[ωB97M-V//ωB97X-D3(BJ)] gas-phase dissociation Ru(allyl)Br(CO)⁺ → RuBr(CO) + allyl⁺ (remark: not checked against measurements; a ground state's spin is unsure): dissociation energy at 0 K = 3.05 eV
[ωB97M-V//ωB97X-D3(BJ)] the gas-phase dissociation YI⁺ → Y⁺ + I (remark: not checked against measurements; includes a large, rough spin-orbit shift; a ground state's spin is unsure; spin-contaminated): dissociation energy at 0 K = 3.24 eV